Calculated properties

1. Ga8N4P2SbAs (space group Cm, #8): r2SCAN D(E) averaged from about 0.4 eV below to about 0.4 eV above EF 0.095 states/eV per atom
2. Ge9Si2C (space group P3m1): LAK D(E) averaged from about 0.4 eV below to about 0.4 eV above EF 0.060 states/eV per atom
3. Au6Ta7 (space group R-3m, #166): r2SCAN D(E) averaged from about 0.4 eV below to about 0.4 eV above EF 0.761 states/eV per atom
4. Fe2TeS6 (space group P42/mnm, #136), at 5 GPa: rSCAN D(E) averaged from about 0.4 eV below to about 0.4 eV above EF 0.511 states/eV per atom, spin polarisation near the Fermi level -21.18 %, maximum spin magnetic moment on a single atom 1.822 μB
5. W3NbSe7Te (space group P3m1, #156): GFN1-xTB (tight binding) D(E) averaged from about 0.4 eV below to about 0.4 eV above EF 0.362 states/eV per atom
6. μ-Co7Nb6 (space group R-3m, #166), uniaxially strained by +2% along [0001]: vdW-DF2 D(E) averaged from about 0.4 eV below to about 0.4 eV above EF 1.307 states/eV per atom, maximum spin magnetic moment on a single atom 0.000 μB
7. Ti3Bi2Sb (space group Cmcm), on the lattice of Hf3Bi2Sb: HSE12s D(E) averaged from about 0.4 eV below to about 0.4 eV above EF 0.606 states/eV per atom
8. TaWSn2S8 (space group P3m1), on the lattice of TaWV2S8: PBEsol D(E) averaged from about 0.4 eV below to about 0.4 eV above EF 0.301 states/eV per atom
9. HfPt6Ag (space group Cmmm), P4/mmm order: mBEEF D(E) averaged from about 0.4 eV below to about 0.4 eV above EF 0.766 states/eV per atom
10. IrMnLiO6 (space group P-31m, #162): PBEsol (remark: doubtful: the average over energy may be far from the value at the Fermi level itself, and can even change the other way) D(E) averaged from about 0.4 eV below to about 0.4 eV above EF 0.622 states/eV per atom
11. cubic perovskite BiBaO3: optB88-vdW (remark: doubtful: the cells may differ in a second way, such as a distortion that only some of them made, so their differences needn't come from the stated change) D(E) averaged from about 0.4 eV below to about 0.4 eV above EF 0.149 states/eV per atom
12. Pd12Hf2TiSc (space group I4/mmm, #139), [100] axis strained by -1.5%, remaining dimensions unchanged: HSE06 D(E) averaged from about 0.4 eV below to about 0.4 eV above EF 0.086 states/eV per atom